Calculated properties

diamond-cubic Ge [Fd-3m], Cu on Ge's site, at the measured lattice, charge -1, spin 1, about C3v symmetry, nucleus: Ge with 4 Ge at 2.45 to 2.46 Å, 3.96 Å from the atom with the most spin, mean of 6 alike | HSE06 (remark: the ground state is unsure; probably depends on the cell's size; sensitive to the k-mesh; rough, as it's sensitive to the k-mesh; the isotropic part lacks core polarization) | isotropic component of the germanium-73 hyperfine tensor -3.34 MHz | ⁷³Ge dipolar hyperfine constant T (A∥ = a_iso + 2T) -1.24 MHz
α-quartz GeO2 [P3121], Al on Ge's site next to Y on Ge's site, charge -1, spin 1/2, about C1 symmetry, nucleus: Ge with 4 O at 1.72 to 1.75 Å, 3.09 Å from the atom with the most spin | HSE06 (remark: the isotropic part lacks core polarization) | isotropic component of the germanium-73 hyperfine tensor 0.50 MHz | ⁷³Ge dipolar hyperfine constant T (A∥ = a_iso + 2T) -0.07 MHz